In the lab, MnGa2O4 (Fd-3m) shows an ordered moment of 3.6 μB (cubic, for Mn, 4.2 K). With r2SCAN+U, we obtain for cubic MnGa$_2$O$_4$ [Fd$\bar{3}$m] a largest atomic magnetic moment of 4.05 μ_B, a saturation magnetisation μ_0M_s of 0.00 T and a lowest energy among non-FM spin configurations, referenced to FM of -24 meV per magnetic atom.
With r2SCAN, we obtain for monoclinic Hf$_2$TeSe$_2$S [P2/m] a density ρ of 6.64 g/cc and an energy relative to competing phases of 13 meV/atom.